Calculated properties

crystal  space group  case  theory  remark  result  lab value
wurtzite AlN  -  -  HSE06@PBE  -  calculated minimum vertical band gap 5.537 eV  band gap = 6.2 eV (wurtzite, 298 K)
ordered GaP₀.₈Sb₀.₂  Imm2  -  DFT-PBE  -  a 3.990 Å; b lattice parameter 19.96 Å; c-axis length 5.631 Å; mass per unit volume 4.400 g cm⁻³; average nearest-neighbour interatomic distance 2.409 Å; smallest interatomic separation 2.379 Å  -
ordered InP₀.₅Sb₀.₅  -  (112̄0) surface slab, about 9 Å thick ({110} on the underlying cubic axes), with Bi for the outermost Sb  DFT-HSE06  -  ionisation energy 4.94 eV  -
zinc-blende ZrC  F-43m  neutral Zr vacancy, 32-atom cell  DFT-r2SCAN  doubtful: the moment doesn't fit the electron count, so bands are partly filled on this k-mesh  net spin magnetic moment per cell 2.888 μB; highest spin moment of any atom 0.254 μB  -
SnPtS2Se2  P2/m  -  DFT (LDA)  -  direction-averaged hole mass mh (harmonic mean) 0.433 m_e; Hill-averaged shear modulus GH 27.99 GPa; VRH Young's modulus 70.08 GPa; Poisson's ratio (Voigt–Reuss–Hill average) 0.252  -
D022 Al₃V  -  (100) surface plane, 3.8 Å film  DFT-PBE  -  WF 4.33 eV  -
C54 TiGe2  Fddd  (100) surface, 11.2 Å film  WC  -  mean density of states in a window of roughly ±0.2 eV centred on EF 0.634 states/eV per atom  -
RuSn₂  I4/mcm  -  DFT-PBEsol  -  mean density of states in a window of roughly ±0.4 eV centred on EF 0.634 states/eV per atom  -
C₆Nb₂TaV₃  P6̄  -  DFT-PBE  doubtful: it includes the strain energy of another functional's geometry  mixing enthalpy with respect to P6̄ VTaC₂ and P6̄ VNbC₂ 5.871 meV atom⁻¹  -
ordered SrZr₀.₅Ti₀.₅O₃  I4/m  (100) surface plane, 5.6 Å film  PBE+U  -  ionisation energy 5.05 eV  -
Mg16ScAl12  I-43m  -  SCAN  -  mean density of states in a window of roughly ±0.4 eV centred on EF 0.374 states/eV per atom  -
As₄Ba₃Zn₂  C2/m  (010) surface plane, 9.0 Å film  DFT-PBE  -  average nearest-neighbour interatomic distance 2.709 Å; geometric slab thickness excluding atomic radii 6.907 Å; smallest interatomic separation 2.445 Å  -